First-principles data

Compound  Case  Theory  Remark  Result
a free-standing (111) film of 5 cation layers cut from monoclinic (P21/c) Hf0.5Zr0.5O2  Hf and Zr in alternate planes, with 1 HF taken up on each face per 49 Å² cell  r²SCAN on r²SCAN+rVV10 geometries  not checked against measurements  surface energy (mean of both faces, relative to the crystal and free HF at 0 K) 0.68 J/m2; energy relative to the bulk monoclinic (P21/c) phase and free HF at 0 K 207.5 meV per cation; energy change from the bare film (per HF taken up, negative if favorable) -2.237 eV
free-standing (001) slab of polar orthorhombic (Pca21) HfO₂ with 6 cation layers  polarization along c, 1 NH₂⁻ adsorbed on the positive surface and 1 H⁺ on the negative surface per 26 Å² cell  LDA on r²SCAN+rVV10 geometries  not checked against measurements  surface energy (mean of both faces, relative to the crystal and free NH3 at 0 K) 1.52 J/m2; energy relative to the bulk monoclinic (P21/c) phase and free NH3 at 0 K 463.6 meV per cation; energy of the crystal that it was cut from relative to the bulk monoclinic (P21/c) phase 48.6 meV per cation
free-standing (100) slab of polar orthorhombic (Pca21) ZrO₂ with 6 cation layers  polar axis along c, 3 H₂O adsorbed on each surface per 26 Å² cell  LDA on r²SCAN+rVV10 geometries  the same calculation in r2SCAN+rVV10 missed its lab check  surface energy (mean of both faces, relative to the crystal and free H2O at 0 K) -1.04 J/m2; energy change from the bare film (per H2O taken up, negative if favorable) -1.486 eV
a free-standing (100) film of 5 cation layers cut from α-PbO2-type (Pbcn) TiO2  indexed on a 4.5 × 5.5 × 4.9 Å cell, bare  r²SCAN on r²SCAN+rVV10 geometries  not checked against measurements  surface energy (mean of both faces) 1.48 J/m2; magnitude of the difference between its faces' vacuum levels 0.00 eV